Computed values

r2SCAN on r2SCAN+rVV10 geometries run on α-quartz SiO2(10-10) with 7.6 vicinal silanols per nm², adsorbed product of the step O-H* + HfCl4 → O-HfCl3* + HCl, coverage 0.76 per nm² (remark: the product may have lower forms) finished: shift of the vacuum level by the adsorbate (relative to the adsorbate-free surface) = 0.48 eV
r2SCAN on r2SCAN+rVV10 geometries run on Si(100)-p(2×2) (clean, buckled dimers), reacted CF3COOH (split into C2F3O2 (on Si) and H (on Si)), adsorbed at an areal density of 0.85/nm² (remark: other products may be lower) finished: shift of the vacuum level by the adsorbate (relative to the adsorbate-free surface) = 0.40 eV
r2SCAN on r2SCAN+rVV10 geometries run on (1̄11)-oriented monoclinic HfO₂ after surface hydroxylation (2.3 × 10¹⁴ terminal and 2.3 × 10¹⁴ bridging OH groups/cm²), adsorbed product of the step OH* + CF3COOH → O2CCF3* + H2O, adsorbed at an areal density of 0.76/nm² (remark: the product may have lower forms) finished: shift of the vacuum level by the adsorbate (relative to the adsorbate-free surface) = 0.26 eV
r2SCAN on r2SCAN+rVV10 geometries run on amorphous Al2O3 with 7.2 F per nm², intact adsorbed pyridine, coverage 0.90 per nm² (remark: one small patch, and a learned potential made the glass; the surface is metastable, as it has a lower form) finished: shift of the vacuum level by the adsorbate (relative to the adsorbate-free surface) = -1.62 eV
r2SCAN on r2SCAN+rVV10 geometries run on β-Si₃N₄ (0001) surface without adsorbates, reacted MeOH (split into CH3O (on Si) and H (on N)), adsorbed at an areal density of 0.67/nm² (remark: the surface is metastable, as it has a lower form; other products may be lower) finished: shift of the vacuum level by the adsorbate (relative to the adsorbate-free surface) = -0.27 eV
r2SCAN on r2SCAN+rVV10 geometries run on amorphous InGaZnO4 with 6.9 OH per nm², intact adsorbed CO2, coverage 0.86 per nm² (remark: one small patch, and a learned potential made the glass; the surface is metastable, as it has a lower form; at best metastable, as a reacted form is lower; a bond of the surface opens) finished: shift of the vacuum level by the adsorbate (relative to the adsorbate-free surface) = 0.80 eV